Calculated properties

Formula & System & Theory & Remark & Result \\
\hline
W(110) (clean surface) & MoOF4 adsorbed on a full inhibitor layer of acetic acid (bound by AcOH → C2H3O2* + ½ H2; 7.4 per nm²), less one molecule per cell,, in-plane cell area 1.48 nm², pressure of the gas 10 Pa & transition-state theory on r2SCAN+rVV10 & not checked against measurements; the inhibitors move aside, over an unknown barrier; with estimated vibrations & log10 θ_mol,eq (fractional, non-reactive) at 400 °C 0.0 \\
amorphous HfO2 surface with an OH density of 6.7 nm⁻² & (tert-butyl)phosphine adsorbed, in-plane cell area 1.19 nm², pressure of the gas 10 Pa & transition-state theory on optB88-vdW//r2SCAN+rVV10 & not checked against measurements; one patch of a glass that a learned potential made & log10 θ_mol,eq (fractional, non-reactive) at 250 °C -3.3 \\
amorphous SiO2 with 4.1 OH per nm² & MoO2Cl2 adsorbed on a full inhibitor layer of (diethylamino)trimethylsilane (bound by SiMe3(NEt2) + H* → SiC3H9* + C4H11N; 2.8 per nm²), less one molecule per cell,, 1.45 nm² cell, gas at 10 Pa & transition-state theory on optB88-vdW//r2SCAN+rVV10 & not checked against measurements; one patch of a glass that a learned potential made; the slab has a lower form; with estimated vibrations & log10 θ_mol,eq (fractional, non-reactive) at 400 °C -8.6 \\
bare Ru(0001) & bis(cyclopentadienyl)ruthenium adsorbed on a full inhibitor layer of aniline (bound by aniline → C6H6N* + ½ H2; 1.9 per nm²), 1.57 nm² cell, gas at 10 Pa & transition-state theory on rev-vdW-DF2//r2SCAN+rVV10 & not checked against measurements; with estimated vibrations & log10 θ_mol,eq (fractional, non-reactive) at 250 °C -5.9 \\
Mo(110) (clean surface) & MoO2Cl2 adsorbed on a full inhibitor layer of pivalic acid (bound by tBuCOOH → C5H9O* + O* + ½ H2; 2.6 per nm²), less one molecule per cell,, in-plane cell area 1.54 nm², pressure of the gas 10 Pa & transition-state theory on optB88-vdW//r2SCAN+rVV10 & not checked against measurements; with estimated vibrations & log10 θ_mol,eq (fractional, non-reactive) at 400 °C 0.0 \\
amorphous Al2O3 surface with an OH density of 7.2 nm⁻² & Mo(C6H6)2 adsorbed on a full inhibitor layer of acetylacetone (enol) (bound by Hacac + OH* → C5H7O2* + H2O; 3.6 per nm²), in-plane cell area 1.11 nm², pressure of the gas 10 Pa & transition-state theory on HSE06-D3(BJ)//r2SCAN+rVV10 & not checked against measurements; a structure isn't fully relaxed; one patch of a glass that a learned potential made; the slab has a lower form; with estimated vibrations & log10 θ_mol,eq (fractional, non-reactive) at 250 °C -6.6 \\
a-Si3N4 with 4.3 NH2/nm² and 4.3 NH/nm² & bis(ethylcyclopentadienyl)ruthenium adsorbed on a full inhibitor layer of butanoic acid (bound by nPrCOOH + NH2* → C4H7O2* + NH3; 4.3 per nm²), in-plane cell area 1.16 nm², pressure of the gas 10 Pa & transition-state theory on ωB97M-V//r2SCAN+rVV10 & not checked against measurements; one patch of a glass that a learned potential made; the slab has a lower form; with estimated vibrations & log10 θ_mol,eq (fractional, non-reactive) at 250 °C -5.7 \\
bare TiN(100) slab & tricarbonyl(2,3-dimethylbutadiene)ruthenium adsorbed on a full inhibitor layer of acetylacetone (enol) (bound by Hacac → C5H7O2* + ½ H2; 3.4 per nm²), less one molecule per cell,, in-plane cell area 1.78 nm², pressure of the gas 10 Pa & transition-state theory on optB88-vdW//r2SCAN+rVV10 & not checked against measurements; its electronic state is in doubt; with estimated vibrations & log10 θ_mol,eq (fractional, non-reactive) at 250 °C -9.6 \\
hydroxylated m-ZrO2(-111) with 4.5 × 10¹⁴ bridging OH/cm² & tetrakis(dimethylamido)hafnium adsorbed on a full inhibitor layer of butanal (bound by butanal + H* → C4H9O*; 3.0 per nm²), in-plane cell area 1.33 nm², pressure of the gas 10 Pa & transition-state theory on optB88-vdW//r2SCAN+rVV10 & not checked against measurements; with estimated vibrations & log10 θ_mol,eq (fractional, non-reactive) at 250 °C -6.1 \\